Computed values

gaseous MoCl3(OiPr)⁺, doublet, cation of: trichloro(isopropoxo)molybdenum by ωB97X-D3(BJ) -> largest ∠Cl–Mo–O 118 degrees
the gas-phase abstraction AlF3 + CH3 → AlF2 + CH3F by ωB97M-V//ωB97X-D3(BJ) -> Eckart transmission coefficient for the highest-energy transition state at 100 °C 1.5, Eckart transmission coefficient for the highest-energy transition state at 200 °C 1.3, Eckart transmission coefficient for the highest-energy transition state at 300 °C 1.2, Eckart transmission coefficient for the highest-energy transition state at 400 °C 1.1
Al2O3 on Al0.25Ga0.75N(0001), O atom (bonded to 3 Al at 1.78 to 1.86 Å; 5.3 Å from the defect's centre; 3.4 Å into the amorphous Al2O3 from the interface at the Ga face (0001) of Al0.25Ga0.75N) at an O vacancy (charge 0; 4.8 Å into the amorphous Al2O3 from the interface at the Ga face (0001) of Al0.25Ga0.75N) in a stack by HSE06 ΔSCF (remark: atoms' shifts narrowly missed their lab check; one small model of the interface; the glass has partly ordered; atoms move off their sites) -> O 1s core-electron binding energy shift (ΔCEBE), zeroed at the interior average of the amorphous Al₂O₃ film without the defect -0.12 eV
wurtzite gallium(III) nitride in P6₃mc, V_Ga, BTE-RTA, T = 300 K, q = -3, n_def = 1e20 cm⁻³, carrier-phonon scattering not included by PBEsol (partly with r²SCAN force constants) + T-matrix and Boltzmann transport (remark: the same calculation in r2SCAN missed its lab check on dopants that give free carriers; the defect's scattering is probably a little low; a lower structure may have been missed; this charge state may not be the stable one) -> frequency below which phonons contribute 50% of κ_L 1.8 THz, mean free path below which phonons carry 50% of the heat 830 nm
monoclinic zirconium dioxide in P2₁/c, Siᵢ by r²SCAN with HSE06 band edges (remark: a further charge may be stable; a lower state may be missing) -> highest stable charge q 4 e, lowest value of q among the stable charge states 0.00 e
amorphous In-Ga oxide (In:Ga = 1:1), Ga atom (neighbours O at 1.82, 1.83 and 1.85 Å; H at 1.61 Å; nearest metal Ga at 3.18 Å; 1.61 Å from the defect) at an O vacancy holding one H (charge 0; as H on metal; the missing O was bonded to 3 Ga; nearest metals Ga at 1.8 Å, In at 2.0 Å, Ga at 2.7 Å, Ga at 3.3 Å and Ga at 3.4 Å) by DFT-r2SCAN (remark: not checked against measurements; a learned potential made the glass; this method's Ga and In couplings were 30 to 70% too small in two measured radicals; the isotropic part lacks core polarization; this form is never the stable one in HSE06) -> isotropic ⁶⁹Ga hyperfine interaction A_iso 36.0 MHz, ⁶⁹Ga hyperfine tensor principal component with the smallest absolute value 32.7 MHz, gallium-69 principal hyperfine parameter A of intermediate magnitude 33.2 MHz, ⁶⁹Ga hyperfine coupling A_zz (largest-magnitude principal value) 42.1 MHz
amorphous ternary oxide containing indium and zinc in a mole ratio of 2 to 1, O atom (bonded to 2 In and 2 Zn; 3.39 Å from the defect) at an O vacancy holding two H (charge 0; as two H on metals; the missing O was bonded to 2 In and 2 Zn; nearest metals In at 2.1 Å, Zn at 2.2 Å, Zn at 2.3 Å, In at 2.3 Å and Zn at 3.3 Å) by HSE06 on r²SCAN geometries (remark: such values missed their lab check; a learned potential made the glass) -> electric quadrupole coupling constant C_Q of the O-17 nucleus 3.17 MHz
amorphous ternary oxide containing gallium and zinc in a mole ratio of 2 to 1, Ga atom (bonded to 5 O; 3.57 Å from the defect) at interstitial H (charge -1; as a hydroxyl; nearest metals Ga at 2.5 Å, Ga at 2.5 Å, Zn at 2.9 Å, Ga at 3.0 Å and Ga at 3.2 Å) by HSE06 on r²SCAN geometries (remark: such values missed their lab check; a learned potential made the glass; metals trap two of the electrons, and in HSE06 such forms are almost never as stable as charge +1; includes a lasting rearrangement of the glass) -> nuclear quadrupole coupling constant C_Q of ⁷¹Ga 16.5 MHz
Cu(111) (clean surface), reaction RuCp2 → C10H9Ru* + H* (by C-H scission; RuCp2 = bis(cyclopentadienyl)ruthenium) at a full inhibitor layer of aniline (bound by aniline → C6H6N* + ½ H2; 5.4 per nm²), 1.48 nm² supercell, gas pressure 10 Pa by transition-state theory on rev-vdW-DF2//r²SCAN+rVV10 (remark: not checked against measurements; a surface atom is drawn up, over an unknown barrier; from a constrained structure, not a true saddle; with estimated vibrations) -> Arrhenius parameter E_a for the rate constant from the adsorbed state at 250 °C 3.08 eV, log10 of the forward rate constant from the adsorbed state (s⁻¹) at 250 °C -17.0, log10 of the reaction probability per surface collision at 250 °C -30.6
amorphous In-Ga-Zn-O (In:Ga:Zn = 1:3:6), O atom (bonded to 2 Ga and 2 Zn; 3.23 Å from the defect) at interstitial H (charge +1; as a hydroxyl; nearest metals Zn at 2.4 Å, Zn at 2.5 Å, Zn at 2.7 Å, Ga at 2.9 Å and In at 2.9 Å) by HSE06 on r²SCAN geometries (remark: such values missed their lab check; a learned potential made the glass) -> electric quadrupole coupling constant C_Q of the O-17 nucleus 2.77 MHz
the reaction AlH3(N(CH3)3)* → AlH2(N(CH3)3)* + H* on Al/Ni-terminated NiAl(110) precovered with 6.4 Cl per nm², 0.94 nm² cell by harmonic transition-state theory on r²SCAN+rVV10//rev-vdW-DF2 (remark: the same calculation in rev-vdW-DF2 missed its lab check on clean surfaces' barriers; the layer rearranges into a higher form than its reference, and a lower one may exist; the search may have missed a lower arrangement of the layer; may be too fast, as any rise to the separated fragments isn't counted) -> lg(k_fwd/s⁻¹) at 200 °C 11.3, lg(k_fwd/s⁻¹) at 300 °C 11.7, lg(k_fwd/s⁻¹) at 400 °C 12.0, log10 of the reactive sticking probability at 300 °C, assuming no blocking by the layer 0.0
amorphous ternary oxide containing indium and zinc in a mole ratio of 1 to 3, O atom (bonded to 1 In and 3 Zn; 2.84 Å from the defect) at an O vacancy holding one H (charge +1; as H on metal; the missing O was bonded to 1 In and 3 Zn; nearest metals Zn at 1.9 Å, Zn at 2.0 Å, In at 2.3 Å, Zn at 2.4 Å and Zn at 3.1 Å) by DFT-r2SCAN (remark: such values missed their lab check; a learned potential made the glass) -> electric quadrupole coupling constant C_Q of the O-17 nucleus -2.30 MHz, EFG tensor asymmetry 0.29